Calculated properties

DFT-r2SCAN run on Ba2TaSnO6 (Fm-3m), 1/1 superlattice finished: computed E_gap = 0.00 eV
HSE06@PBE run on Y4AlGaN6 (P-3m1), 1/1 superlattice finished: computed E_gap = 1.84 eV
DFT (LDA) run on CuInO2 (copper indium oxide) (P3m1) finished: computed E_gap = 0.00 eV
DFT-r2SCAN run on hcp nickel finished: computed E_gap = 0.00 eV [experiment: Ni (Fm-3m): band gap 0 eV (a metal, no gap)]